First-principles data

Ga2 I2 O1 Te1 [No. 25] (using the Cr2OTeI2 cell parameters) was studied in DFT (r2SCAN), where its electronic DOS in a window of about ±0.2 eV centered on the Fermi energy equals 0.310 states/eV per atom.
Within DFT (PBE), indium bismuthide [No. 216] (remark: doubtful) is found to have an electronic DOS in a window of about ±0.2 eV centered on the Fermi energy of 0.117 states/eV per atom.
Ag1 Cu3 Ni2 [No. 6] (+2.4% (001) biaxial strain, out-of-plane dimension fixed) was studied in LAK, where its electronic DOS in a window of about ±0.2 eV centered on the Fermi energy equals 0.614 states/eV per atom.
Within DFT (PBEsol), Ni1 W3 [No. 225] (using the TaW3 cell parameters) is found to have an electronic DOS in a window of about ±0.2 eV centered on the Fermi energy of 1.079 states/eV per atom, an average v_F of 1.981 10⁵ m/s and a maximum atom-resolved spin moment of 0.000 μB.
Within DFT (PBE), Ag1 Ge2 Lu2 [No. 127] (using the AgY2Ge2 cell parameters) is found to have an electronic DOS in a window of about ±0.2 eV centered on the Fermi energy of 0.452 states/eV per atom.
AgPbAs [P42/mmc] was studied in PW91, where its electronic DOS in a window of about ±0.2 eV centered on the Fermi energy equals 0.258 states/eV per atom.
Within SCAN, Ir1 Pt3 Si4 [No. 6] (+2.4% (010) biaxial strain, out-of-plane dimension fixed) is found to have an electronic DOS in a window of about ±0.2 eV centered on the Fermi energy of 0.241 states/eV per atom.
As1 Na1 [No. 123] was studied in SCAN (remark: doubtful), where its electronic DOS in a window of about ±0.2 eV centered on the Fermi energy equals 0.271 states/eV per atom.
ordered CdS0.25Se0.5Te0.25 [No. 99] was studied in rev-vdW-DF2, where its electronic DOS in a window of about ±0.2 eV centered on the Fermi energy equals 0.187 states/eV per atom.
Within DFT (PBEsol), Mg3Na2P2S [P4/mmm] (on the lattice of Mg3Ag2P2S) is found to have an electronic DOS in a window of about ±0.2 eV centered on the Fermi energy of 0.227 states/eV per atom.
fcc Ir [Fm-3m] was studied in DFT (LDA), where its electronic DOS in a window of about ±0.2 eV centered on the Fermi energy equals 0.917 states/eV per atom and its average v_F equals 7.899 10⁵ m/s.
Within PBE+D3(BJ), As1 Bi3 S1 Se2 [No. 8] (at p = 8 GPa) is found to have an electronic DOS in a window of about ±0.2 eV centered on the Fermi energy of 0.486 states/eV per atom.
Heusler LiNi2Sn ((110)-plane biaxial strain: +2%) was studied in DFT (PBE), where its electronic DOS in a window of about ±0.2 eV centered on the Fermi energy equals 0.647 states/eV per atom, its average v_F equals 5.094 10⁵ m/s, its E_strain equals 6.033 meV atom⁻¹ and its avg. in-plane stress (+ = tension) equals 3.551 GPa.
Within DFT (LDA), B20 nickel monosilicide [No. 198] (+1.6% (001) biaxial strain, out-of-plane dimension fixed) is found to have an electronic DOS in a window of about ±0.2 eV centered on the Fermi energy of 0.329 states/eV per atom, an E_strain of 7.525 meV atom⁻¹ and an avg. in-plane stress (+ = tension) of 6.569 GPa.
Within r²SCAN+rVV10, C3 Mo2 Nb1 [No. 189] (at p = 10 GPa) is found to have an electronic DOS in a window of about ±0.2 eV centered on the Fermi energy of 0.341 states/eV per atom.
N4 Ti1 Y3 [No. 221] was studied in DFT (PBE), where its electronic DOS in a window of about ±0.2 eV centered on the Fermi energy equals 0.218 states/eV per atom.
ordered W0.5Mo0.5 [No. 40] ((010)-plane biaxial strain: +1.6%) was studied in optB88-vdW, where its electronic DOS in a window of about ±0.2 eV centered on the Fermi energy equals 0.448 states/eV per atom.
As1 Co1 Mn1 [No. 129] was studied in DFT (PBE) (remark: doubtful), where its electronic DOS in a window of about ±0.2 eV centered on the Fermi energy equals 0.326 states/eV per atom and its spin polarization around the Fermi energy equals -17.72 %.
Within DFT (PBE), Co1 I1 Ni1 P1 [No. 156] (remark: doubtful) is found to have an electronic DOS in a window of about ±0.2 eV centered on the Fermi energy of 0.664 states/eV per atom.
Cd1 Mn1 Sb2 [No. 129] was studied in PBE+D2 (remark: doubtful), where its electronic DOS in a window of about ±0.2 eV centered on the Fermi energy equals 0.480 states/eV per atom.
Within DFT (PBE), SbGaP2 [Pmmn] (remark: doubtful) is found to have an electronic DOS in a window of about ±0.2 eV centered on the Fermi energy of 0.334 states/eV per atom.
Within GFN1-xTB (tight binding), an ultrathin sheet of Nb1 S2 Se2 W1 (-0.75% in-plane biaxial strain) is found to have an electronic DOS in a window of about ±0.2 eV centered on the Fermi energy of 0.670 states/eV per atom, an E_strain of 0.642 meV atom⁻¹ and a mean normal membrane stress (tension positive) of -0.663 N/m.
Within MS2, Ag3 Bi2 Cu3 [No. 25] is found to have an electronic DOS in a window of about ±0.2 eV centered on the Fermi energy of 0.381 states/eV per atom.
Within DFT (PBEsol), SbBN2 [P3m1] is found to have an electronic DOS in a window of about ±0.2 eV centered on the Fermi energy of 0.230 states/eV per atom and an average v_F of 4.536 10⁵ m/s.
Within DFT (r2SCAN), AgCuSn [I4mm] (at 16 GPa) is found to have an electronic DOS in a window of about ±0.2 eV centered on the Fermi energy of 0.235 states/eV per atom and an average v_F of 11.16 10⁵ m/s.
Within DFT (LDA), an ultrathin sheet of Pt1 Se1 Te1 (+0.5% in-plane biaxial strain) is found to have an electronic DOS in a window of about ±0.2 eV centered on the Fermi energy of 0.309 states/eV per atom.
Within SCAN, Ti4NbN5 [R-3m] (on the lattice of Hf4NbN5) is found to have an electronic DOS in a window of about ±0.2 eV centered on the Fermi energy of 0.502 states/eV per atom.
copper antimony diselenide [No. 71] was studied in PBE+D3(BJ), where its electronic DOS in a window of about ±0.2 eV centered on the Fermi energy equals 0.191 states/eV per atom and its ΔE (vs. P4mm phase) equals 116.7 meV atom⁻¹.
Within DFT (PBEsol), Ag1 In1 Pt6 [No. 123] ((110)-plane biaxial strain: -2%) is found to have an electronic DOS in a window of about ±0.2 eV centered on the Fermi energy of 0.841 states/eV per atom, an E_strain of 10.59 meV atom⁻¹ and an avg. in-plane stress (+ = tension) of -5.191 GPa.
CsCl-type titanium aluminide was studied in DFT (PBEsol), where its electronic DOS in a window of about ±0.2 eV centered on the Fermi energy equals 1.164 states/eV per atom, its average v_F equals 2.723 10⁵ m/s and its ΔE (vs. P-6m2 phase) equals -15.54 meV atom⁻¹.
delta-tungsten mononitride was studied in DFT (LDA), where its electronic DOS in a window of about ±0.2 eV centered on the Fermi energy equals 0.482 states/eV per atom and its average v_F equals 7.380 10⁵ m/s.
Within DFT (PBE), CoFe [P-6m2] (+2% uniaxial strain along [0001], other dimensions held) (remark: doubtful) is found to have an electronic DOS in a window of about ±0.2 eV centered on the Fermi energy of 1.915 states/eV per atom, an average v_F of 2.396 10⁵ m/s, an E_strain of 6.405 meV atom⁻¹ and an axial stress under uniaxial loading (tensile positive) of 10.01 GPa.